Simulation summary

1. orthorhombic ordered Ge$_{0.4}$Sn$_{0.6}$O$_{2}$ [Cmmm]: DFT-PBE hole effective mass m$_{h}$* harmonically averaged over directions 1.550 m_e, arithmetic mean of the Voigt and Reuss shear moduli 94.65 GPa, Hill Young's modulus E$_{H}$ 242.2 GPa
2. cubic BaTi$_{2}$SnO$_{6}$ [Fm$\bar{3}$m]: DFT-PBEsol (remark: doubtful) hole effective mass m$_{h}$* harmonically averaged over directions 0.817 m_e
3. orthorhombic GaAlO$_{3}$ [Pmn2$_{1}$], -1% (001) biaxial strain: DFT-PBEsol (remark: doubtful) hole effective mass m$_{h}$* harmonically averaged over directions 2.335 m_e
4. trigonal Hf$_{3}$S$_{4}$Se$_{2}$ [P3m1]: PBE+D3(BJ) hole effective mass m$_{h}$* harmonically averaged over directions 0.302 m_e, arithmetic mean of the Voigt and Reuss shear moduli 27.99 GPa, Hill Young's modulus E$_{H}$ 67.77 GPa, energy relative to the P$\bar{3}$m1 ordering with 17% unlike pairs -3.604 meV atom⁻¹